Computed values

Q: What does r2SCAN give for the LuOI (001) surface [P4/nmm]?
A: The surface energy is 0.03 J/m².

Task: estimate the r2SCAN+D4 result for TiO(SeO3) [Pnma].
Answer: density 3.97 g/cm³ and energy above competing phases 18 meV/atom

Task: estimate the r2SCAN result for the (211) surface of BaPbGaTaO6 [F-43m].
Answer: surface energy 1.13 J/m²

Task: estimate the r2SCAN+rVV10 result for the niobium palladium sulfide Nb2PdS4 [R-3m] (remark: the magnetic order is undecided).
Answer: net magnetic moment 0.02 μB per atom

Q: What does a hydrogen-like model (on r2SCAN+rVV10's band mass) give for an interstitial lithium atom in Sn3O4F4 [P-4m2] (remark: a hydrogen-like estimate)?
A: The defect's donor level, below the conduction-band bottom is 0.05 eV and the defect's deepest level, from the nearer band edge is 0.05 eV.

Q: What does r2SCAN give for intermetallic Sc2PdAu [Fm-3m]?
A: The shear modulus is 36 GPa and the Young's modulus is 99 GPa.

Q: What does r2SCAN give for Ba8Bi3AsSe2 [P1]?
A: The density is 5.86 g/cm³, the energy above competing phases is 11 meV/atom and the cohesive energy is 3.76 eV/atom.

Q: What does r2SCAN give for Cs2La2ThTi2O10 [I4/mmm]?
A: The net magnetic moment is 0.00 μB per atom.

Task: estimate the r2SCAN result for CdAl2S4 [Pnma].
Answer: density 3.07 g/cm³, energy above competing phases 29 meV/atom and cohesive energy 4.00 eV/atom
In the lab, CdAl2S4 (thiogallate, I-4) shows a density of 3.06 g/cm³.

Q: What does r2SCAN+rVV10 give for the intermetallic Li5IrPt4In6 (110) surface [F-43m]?
A: The work function is 3.80 eV.

Q: What does r2SCAN give for Ca5Ge2Po2 [Cmce]?
A: The volume is 29.2 Å³ per atom.

Q: What does r2SCAN give for the LiSbO3 (012) surface [Pnna]?
A: The surface energy is 1.29 J/m².

Task: estimate the r2SCAN result for an interstitial helium atom in intermetallic Ti5Ga3 [P6_3/mcm].
Answer: binding energy of one added He atom -1.97 eV, volume that one added He atom takes up 6.6 Å³ and change of the cell's net moment with one He atom added -1.64 μB

Task: estimate the r2SCAN result for HfZr2CTe [Pnma] (remark: with most of the surface rearranged).
Answer: elongation of the equilibrium shape 1.19, flatness of the equilibrium shape 2.19, share of the equilibrium shape on its main form of face 46 %, mean surface energy of the equilibrium shape 0.93 J/m², formation energy of a 5 nm particle -0.555 eV per atom and sphericity of the equilibrium shape 0.82

Q: What does r2SCANh give for CuMg23Cd7GaO32 [Cm]?
A: The volume is 12.7 Å³ per atom.

Task: estimate the r2SCAN+rVV10 result for the rubidium sodium oxide RbNaO [R-3m].
Answer: volume 20.2 Å³ per atom